KCaPSe4 in P2_1/m by r2SCAN+rVV10 => conduction-band effective mass 0.71 m₀
ZnFeSnF6 in C2 by r2SCAN+U => conduction-band effective mass 0.62 m₀
Cs3GaSe3 in P21/c by r2SCAN+rVV10 => conduction-band effective mass 0.33 m₀
PaOSeI in R3m by r2SCAN+rVV10 => conduction-band effective mass 7.60 m₀
orpiment (As2S3) in P21/c by r2SCAN+rVV10 => conduction-band effective mass 1.50 m₀
CuTaPS5 in P-1 by r2SCAN+rVV10 => conduction-band effective mass 1.40 m₀
BiGaSe3 in P2_1/m by r2SCAN+rVV10 => conduction-band effective mass 0.28 m₀
HZO in P-4m2 by r2SCAN => conduction-band effective mass 0.99 m₀
LaMg3P3 in P6_3/mmc by r2SCAN => conduction-band effective mass 0.52 m₀
ZrBr2Cl2 in P2/c by r2SCAN+rVV10 => conduction-band effective mass 4.90 m₀
Y4Si2O7S3 in I4_1/amd by r2SCAN => conduction-band effective mass 1.50 m₀
FrAgPuSe3 in Cmcm by r2SCAN+rVV10 => conduction-band effective mass 9.00 m₀